First-principles data

Compound; System; Theory; Formation energy with Fermi level in mid gap [eV]
alpha-GeTe; point defect Ge_i, at the chemical potential limit most favorable to the defect; r2SCAN+rVV10 with HSE06 band edges; 2.17